Simulation summary

BaNb2O6 (Pbam), (100) surface, 9.1 Å film by HSE06 => ionisation energy 6.81 eV
Pb$_{2}$CdSnSe$_{4}$ (11$\bar{2}$0) (R3m), 10.5 Å thick film by SG4 => ionisation energy 4.59 eV